According to HSE06, Dy2TeS2 [Immm] (remark: without spin-orbit coupling) has a hole Fermi surface complexity factor (HSE06) of 1.6, a smallest eigenvalue of the HSE06 hole effective mass tensor of 0.24 m₀, a maximum effective mass of holes over all directions with the HSE06 hybrid functional of 1.74 m₀, a HSE06 minimum direct VB1–VB2 splitting near the VBM of 0.18 eV, an assured hole complexity factor calculated with the HSE06 hybrid functional of 1.6 and an assured valence-band density of states effective mass at the HSE06 level of 0.57 m₀.